Computed values

| compound | system | theory | remark | result |
|---|---|---|---|---|
| amorphous InGaZnO4 of low density (5.24 g/cm³) | Zn atom (neighbours O at 1.90, 1.98, 1.99 and 2.20 Å; nearest metal Zn at 3.06 Å; 2.6 Å from the defect) at interstitial H (charge +1; as a hydroxyl; nearest metals Zn at 2.6 Å, In at 2.6 Å, In at 2.7 Å, Zn at 2.9 Å and Zn at 3.1 Å) | LAK ΔSCF on r2SCAN geometries | not checked against measurements; a learned potential made the glass; without the cell's charged background, about 0.2 eV higher per unit of positive charge | Zn 2p binding energy relative to the average for zinc in the defect-free film 0.37 eV |
| CH2OH* → HCHO* + H* step on the Si-terminated PtSi(011) slab (axes b < a < c) | - | r2SCAN+rVV10//rev-vdW-DF2 | not checked against measurements | ΔE of reaction with adsorbates at infinite separation -1.03 eV |
| bare Ru(0001) | reaction Ta(NMe2)5 → C10H29N5Ta* + H* (by C-H scission; Ta(NMe2)5 = pentakis(dimethylamido)tantalum) at a full inhibitor layer of bis(dimethylamino)dimethylsilane (bound by SiMe2(NMe2)2 → SiC6H17N2* + ½ H2; 1.9 per nm²), 1.57 nm² cell, gas at 10 Pa | transition-state theory on rev-vdW-DF2//r2SCAN+rVV10 | not checked against measurements; a product has no bond to the surface, and might desorb; an unconfirmed saddle; assumes that the H is carried off; the inhibitors move aside, over an unknown barrier; with estimated vibrations | log10 of the net rate per site in s⁻¹ at 150 °C, for this reaction in the absence of competing ones -19.3; log10 of the net rate per site in s⁻¹ at 250 °C, for this reaction in the absence of competing ones -16.8; log10 of the net rate per site in s⁻¹ at 350 °C, for this reaction in the absence of competing ones -15.1 |
| model SiOCH: methylated a-SiO2, 2.8 Si-CH3 nm⁻², 1.4 OH nm⁻² | reaction [C5H9O2]* + Ru(tmm)(CO)3 → [C5H9O2]Ru(tmm)(CO)2* + CO (Ru(tmm)(CO)3 = tricarbonyl(trimethylenemethane)ruthenium) at a full inhibitor layer of pivalic acid (bound by tBuCOOH + OH* → C5H9O2* + H2O; 0.7 per nm²), surface cell area 1.45 nm² | ωB97M-V//r2SCAN+rVV10 | not checked against measurements; one patch of a glass that a learned potential made; the slab may have a lower form | final-state energy with products adsorbed, relative to reactants at infinite separation 1.09 eV; reaction energy to the fully separated products, referenced to the separated reactants 1.10 eV |
| amorphous HfO2 with 6.7 OH per nm² | acetic acid adsorbed, 1.19 nm² cell | HSE06-D3(BJ)//r2SCAN+rVV10 | not checked against measurements; one patch of a glass that a learned potential made | adsorption energy for molecular (undissociated) adsorption, negative if favorable -1.31 eV |
| t-phase (P42/nmc) Hf0.5Zr0.5O2 with La and Al dopants on 3.12% and 3.12% of the cation sites and compensating vacancies on 1.56% of the O sublattice | unstressed, disorder represented by a single Hf15Zr15LaAlO63 quasirandom cell | r2SCAN+rVV10 | the tetragonal cell is distorted, and is tetragonal only on average; the cell is held, and may deform if free | average transverse effective charge Z*_T of La 4.17 e; average transverse effective charge Z*_T of Hf 5.28 e; average transverse effective charge Z*_T of Zr 5.37 e; average transverse effective charge Z*_T of Al 3.20 e; average transverse effective charge Z*_T of O -2.65 e |
| HCl adsorbed on Rh(111) with an I precoverage of 6.0 nm⁻² | supercell area of 1.01 nm² | rev-vdW-DF2 | this method missed its lab check on clean surfaces | surface binding energy of the adsorbate, E_b (negative if bound) -0.40 eV |